Computed values

m-HfO₂, Nb-vacancy pair (NbHf–VO), oxygen site having 3 hafnium neighbours, mean distance 2.08 Å, excess of spin-up over spin-down worth 0 μB at charge +3 and 1 μB at charge +2; r2SCAN meta-GGA (remark: the pair isn't bound at some charges; such energies were too low in their lab check); vertical emission energy for radiative electron capture at charge state +3: 1.25 eV; vertical absorption energy for exciting an electron from the defect at charge +2 to the conduction band: 3.35 eV